Simulation summary

r²SCAN on HSE06 geometries run on 4H-silicon carbide (P6_3mc, hexagonal), Cr substitutional on Si, 4H polytype, charge 0, spin 1, on the quasi-cubic site of Si, about C3v symmetry, nucleus: Cr with 4 C at 1.94 to 1.97 Å, part of the defect and with the most spin (remark: transition-metal guests' couplings missed their lab check; the orbital term is left out, and may be large; in a test radical the isotropic part was over 25% off the all-electron value) finished: ⁵³Cr isotropic hyperfine parameter a = 7.73 MHz, ⁵³Cr dipolar hyperfine coupling A_dip (A∥ = A_iso + 2A_dip) = -1.19 MHz
PBEsol on HSE06 geometries run on β-Si3N4 (P63/m), Cr on Si's site, charge -1, spin 3/2, about Cs symmetry, nucleus: Cr with 4 N at 1.89 to 1.91 Å, part of the defect and with the most spin (remark: transition-metal guests' couplings missed their lab check; the orbital term is left out, and may be large) finished: ⁵³Cr isotropic hyperfine parameter a = 19.9 MHz, ⁵³Cr dipolar hyperfine coupling A_dip (A∥ = A_iso + 2A_dip) = 5.76 MHz
PBEsol on HSE06 geometries run on monoclinic hafnium dioxide, Cr substitutional on Hf, charge -1, spin 3/2, about C1 symmetry, nucleus: Cr with 6 O at 1.92 to 2.23 Å, part of the defect and with the most spin (remark: transition-metal guests' couplings missed their lab check; the orbital term is left out, and may be large) finished: ⁵³Cr isotropic hyperfine parameter a = 28.6 MHz, ⁵³Cr dipolar hyperfine coupling A_dip (A∥ = A_iso + 2A_dip) = -1.30 MHz
DD-PBE0 on HSE06 geometries run on hexagonal gallium(III) nitride, Cr substitutional on Ga, charge +1, spin 1, about C3v symmetry, nucleus: Cr with 4 N at 1.87 to 1.88 Å, part of the defect and with the most spin (remark: transition-metal guests' couplings missed their lab check; the orbital term is left out, and may be large) finished: ⁵³Cr isotropic hyperfine parameter a = 18.7 MHz, ⁵³Cr dipolar hyperfine coupling A_dip (A∥ = A_iso + 2A_dip) = -1.07 MHz
DD-PBE0 on HSE06 geometries run on diamond cubic silicon (Fd-3m, cubic), Cr-Al pair (Cr(i)–Al(Si)), charge 0, spin 5/2, about C3v symmetry, nucleus: Cr with 9 Si at 2.50 to 2.77 Å and 1 Al at 2.51 Å, part of the defect and with the most spin (remark: transition-metal guests' couplings missed their lab check; the orbital term is left out, and may be large) finished: ⁵³Cr isotropic hyperfine parameter a = 15.0 MHz, ⁵³Cr dipolar hyperfine coupling A_dip (A∥ = A_iso + 2A_dip) = 0.05 MHz
DD-PBE0 on HSE06 geometries run on InGaZnO4 (P2/m), Cr on Ga's site, Ga and Zn ordered in rows, charge +2, spin 1/2, about Cs symmetry, nucleus: Cr with 5 O at 1.63 to 2.15 Å, part of the defect and with the most spin (remark: transition-metal guests' couplings missed their lab check; the orbital term is left out, and may be large) finished: ⁵³Cr isotropic hyperfine parameter a = 25.5 MHz, ⁵³Cr dipolar hyperfine coupling A_dip (A∥ = A_iso + 2A_dip) = 27.1 MHz